Calculated properties

The reaction C2H5* → H* + C2H4(g) (β-hydride elimination; the group's β H atom goes to the Si atom that bore the alkyl) at the two atoms of one dimer (Si-C2H5 and Si-H) on otherwise H-passivated Si(001)-2×1 surface (2.36 nm² cell) was studied in r2SCAN+rVV10, where its d(H-Si) of the new bond, product equals 1.49 Å.
Within r2SCAN+rVV10, the reaction BH2* → BH* + H* (decomposition of an adsorbed fragment; the group's H moves to a surface Si atom that is three or more bonds from its site, and its B atom bonds to a surface Ge atom that is bonded to its site) at the two atoms of one dimer (Ge-BH2 and Ge-H) on Si(001)-(2×1), bare except at the reaction site (2.36 nm² cell) (remark: a state with two lone dangling bonds may have a lower, spin-polarized form; the surface rearranged as it relaxed) is found to have a d(H-Si) of the new bond, product of 1.49 Å and a d(B-Ge) of the new bond, product of 2.03 Å.
Within r2SCAN+rVV10, the reaction GeH3* → GeH2* + H* (decomposition of an adsorbed fragment; the group's H moves to a surface Si atom that is three or more bonds from its site, and its Ge atom bonds to a surface P atom that is two bonds from its site) at the two atoms of one dimer (Si-GeH3 and Si-H) on otherwise clean Si(001)-2×1, with one P atom in the nearest like top site that isn't bonded to the site (2.36 nm² cell) (remark: a bare dimer is flat rather than buckled in some state) is found to have a d(H-Si) of the new bond, product of 1.49 Å and a d(Ge-P) of the new bond, product of 2.42 Å.
The reaction GeH3* → GeH2* + H* (decomposition of an adsorbed fragment; the group's H moves to a surface Si atom that is three or more bonds from its site, and its Ge atom bonds to a surface Si atom that is bonded to its site) at the two atoms of one dimer (Si-GeH3 and Si-H) on otherwise clean Si(001)-2×1 with one C atom substituted at the nearest equivalent top-layer site that is not bonded to the site (2.36 nm² cell) was studied in r2SCAN+rVV10 (remark: a bare dimer is flat rather than buckled in some state), where its d(H-Si) of the new bond, product equals 1.49 Å and its d(Ge-Si) of the new bond, product equals 2.38 Å.
The reaction C11H19O2* + H2 → Hthd + H* at a full inhibitor layer of 2,2,6,6-tetramethyl-3,5-heptanedione (enol) (bound by Hthd + NH2* → C11H19O2* + NH3; 1.7 per nm²) on a-Si3N4 slab terminated by NH2 (4.3 nm⁻²) and NH (4.3 nm⁻²) (1.16 nm² cell) was studied in r2SCAN+rVV10 (remark: its edge-sharing tetrahedra may be unusually reactive; one patch of a glass that a learned potential made; the slab has a lower form), where its d(H–Si) of the new bond in the product equals 1.48 Å.